First-principles data

r²SCAN gives the C vacancy at the 90° Shockley partial in C (space group Fd-3m) (Burgers vector 1/6⟨112⟩, line along ⟨110⟩, glide plane (111), core structure: glide set, with the double-period reconstruction, one defect per 10.1 Å of line) a lowest-energy site to core center distance (q = 0) of 0.8 Å and an excess Voronoi volume, in the undecorated dislocation core, of the lowest-energy site for defect charge 0 of 3.4 %. r²SCAN gives the Cd vacancy at the Cd-core 30° Shockley partial in CdTe (cadmium telluride) (space group F-43m) (Burgers vector 1/6⟨112⟩, line along ⟨110⟩, glide plane (111), core structure: glide set, unreconstructed, one defect per 18.5 Å of line) a lowest-energy site to core center distance (q = -2) of 0.1 Å and an excess Voronoi volume, in the undecorated dislocation core, of the lowest-energy site for defect charge -2 of 15.4 %. r²SCAN gives N_i at a perfect screw dislocation on the basal plane of GaN (gallium(III) nitride) (space group P63mc) (Burgers vector 1/3⟨11-20⟩, line along ⟨11-20⟩, core structure: shuffle set, in the middle of a six-membered ring, one defect per 12.7 Å of line) a lowest-energy site to core center distance (q = 0) of 1.3 Å and an excess Voronoi volume, in the undecorated dislocation core, of the lowest-energy site for defect charge 0 of 2.0 %.